Computed values

| formula | space group | case | functional | remark | result |
|---|---|---|---|---|---|
| MoSi₂(s) formation via MoI₄(g) + 2 SiH₄(g) → MoSi₂(s) + 4 H₂(g) + 2 I2(g) | - | - | optB88-vdW//rev-vdW-DF2 | this method missed its lab check, putting depositions too far uphill | ΔE_rxn (electronic) -0.19 eV; free energy of reaction, ΔG_r, at 200 °C and a partial pressure of 1 bar for each gas -1.68 eV; free energy of reaction, ΔG_r, at 300 °C and a partial pressure of 1 bar for each gas -1.95 eV; free energy of reaction, ΔG_r, at 400 °C and a partial pressure of 1 bar for each gas -2.24 eV |
| luzonite Ga₃AlAs₄ | P4̄3m, no. 215 | Siᵢ center, alloy with an ordered atomic arrangement | DFT-HSE06 | a charge may not be stable; a lower state may be missing; the guest may have taken a host atom's site; this method missed its lab check | transition level (+2/+4) above E_v 0.12 eV; transition level (+2/+4) below E_c 1.56 eV |
| gas-phase protolysis TaH2(NH2)Cp2 + NH3 → TaH(NH2)2Cp2 + H2 | - | - | ωB97X-D3(BJ) | - | length of the newly formed Ta–N bond in the first product 2.05 Å; Mayer bond order of the new Ta-N bond in the first product 1.23; Ta Hirshfeld charge (first product) 0.50 e; new H-H bond length (product 2) 0.76 Å; H–H Mayer bond order (newly formed bond, second product) 1.00 |
| Pb/Cl/Si(100)-(2×1) (single Pb adatom, one Cl per dimer atom) | - | - | HSE06+D3(BJ)//r2SCAN+rVV10 | the same calculation in r2SCAN+rVV10 missed its lab check on metal adatoms; the adatom is metastable, as it's lower once it enters or rearranges the surface; may depend on the cell and k-mesh | adsorption energy referenced to the isolated gas-phase atom (negative if bound) -1.655 eV |
| amorphous In-Zn oxide (In:Zn = 1:3) | - | O atom (bonded to 2 In and 2 Zn; 3.13 Å from the defect) at an O vacancy (charge +2; the missing O was bonded to 2 In and 2 Zn; nearest metals Zn at 2.3 Å, Zn at 2.4 Å, In at 2.5 Å, In at 2.6 Å and Zn at 2.9 Å) | HSE06 on r2SCAN geometries | such values missed their lab check; a learned potential made the glass | C_Q (e²qQ/h) of ¹⁷O 1.97 MHz |
| amorphous oxide of In and Zn in the atomic ratio 1:2 | - | O atom (bonded to 1 In and 3 Zn; 3.23 Å from the defect) at an O vacancy (charge 0; the missing O was bonded to 1 In and 3 Zn; nearest metals Zn at 1.5 Å, Zn at 1.7 Å, Zn at 1.8 Å, In at 2.8 Å and In at 2.9 Å) | DFT-r2SCAN | not checked against measurements; a learned potential made the glass; with the core hole its sign may differ | O 1s binding energy shift without final-state effects, relative to the O average in the defect-free film -0.15 eV; initial-state O 1s core-level binding energy shift relative to the same atom in the defect-free structure -0.10 eV |
| amorphous oxide of In and Ga in the atomic ratio 1:5 | - | Ga atom (bonded to 4 O; 3.55 Å from the defect) at an O vacancy holding one H (charge -1; as H on metal; the missing O was bonded to 1 In and 2 Ga; nearest metals Ga at 1.7 Å, In at 1.9 Å, Ga at 2.1 Å, Ga at 3.1 Å and Ga at 3.6 Å) | LAK on r2SCAN geometries | such values missed their lab check; a learned potential made the glass; metals trap two of the electrons, and in HSE06 such forms are almost never as stable as charge +1; the sign means little, as η is near 1 | ⁷¹Ga C_Q -16.4 MHz |
| antipolar orthorhombic (Pbca) HfO2 with Nd on 6.25% of the cation sites and compensating vacancies on 1.56% of the O sites | - | clamped to the polar phase's (001) plane at 0% biaxial strain, in its own lowest orientation, one quasi-random Hf30Nd2O63 cell | r2SCAN+rVV10 | not checked against measurements | ΔE vs. polar Pca21 film -13.5 meV per formula unit |
| ligand redistribution Ta(CH₃)₂F₃(g) + Al(CH₃)₃(g) → Ta(CH₃)₃F₂(g) + Al(CH₃)₂F(g) | - | - | PW6B95-D3(BJ)//ωB97X-D3(BJ) | not checked against measurements | Δ_rH(298 K) -17.1 kJ mol⁻¹ |
| clean, 2×1-reconstructed (001) face of germanium | - | band of the antisymmetric Ge-H stretch of GeH3 bonded to Ge (2 modes per cell) at the reacting site after the step GeH4(g) → GeH3* + H* (at the two atoms of one dimer (bare Ge and bare Ge)), cell area 2.6 nm² | DFT-PBEsol | not checked against measurements; the product may have lower forms | infrared band strength per cell for out-of-plane polarisation 11 km/mol |
| gas-phase ion-pair formation e⁻ + BH2(NMe2) → BH2⁻ + NMe2⁺ (rearranged) + e⁻ | - | - | CCSD(T)//ωB97X-D3(BJ) | not checked against measurements; a ground state's spin is unsure | thermochemical threshold at 0 K 11.15 eV |
| InMe3 adsorbed on 4H-SiC(000-1), with one H on each top C atom | - | molecular adsorption, coverage 1.02 nm⁻² | HSE06-D3//r2SCAN+rVV10 | not checked against measurements | E_slab+ads − E_slab − E_ads,free -0.68 eV |
| otherwise clean InAs(001)-β2(2×4) | - | reaction H* → H(g) (desorption of a radical) at a surface In atom at the trench's edge, a neighbouring As bears nothing, 2.96 nm² cell | RPBE//r2SCAN+rVV10 | not checked against measurements | energy change on desorption 1.37 eV |
| IrSi | Pnma | free-standing 1.05 nm diameter [010] nanowire, 20 atoms per repeat, as Ir10Si10 | RPBE on rescaled r2SCAN geometries | functionals differ widely on its moments; its moments gain little, and may vanish with more k-points | max. site magnetic moment 0.00 μ_B |
| 6-layer WSe₂ with stacking sequence AbA-BcB-AbA-BcB-CaC-BcB | - | site letters run upward through the stack, cations lowercase and anions uppercase | HSE06 on r2SCAN+rVV10 geometries | not checked against measurements | contribution of layer 5 from the bottom to the conduction band minimum 9 %; contribution of layer 6 from the bottom to the conduction band minimum 3 % |
| corundum (alumina) | - | Cl(O)-F(O) associate, charge +1, spin 1/2, about C1 symmetry, nucleus: Al with 5 O at 1.80 to 2.20 Å, with the most spin | DFT-HSE06 | this charge is never the stable one | ²⁷Al quadrupolar coupling constant -5.63 MHz; quadrupolar asymmetry parameter η_Q 0.27; ∫(ρ↑ − ρ↓) dV over the atom's Voronoi cell 0.238 electrons; l = 0 projected spin population in the atom's PAW sphere 0.067 electrons; p-projected spin magnetization within the atom's PAW sphere 0.058 electrons; integrated d spin density inside the atomic PAW sphere 0.016 electrons |